Simulation summary

As vacancy with added F near the interface of Al2O3 on cation-terminated In0.5Ga0.5As(001), 4.9 Å inside In0.5Ga0.5As from interface 1, the cation-terminated top In0.5Ga0.5As (001) surface capped by Al2O3 / DFT-HSE06 (remark: one site in one model; a metastable level; includes a wider rearrangement of the stack; this method missed its lab check) / trap energy ET − EV for the +1/0 transition, with respect to the In0.5Ga0.5As valence band: 0.15 eV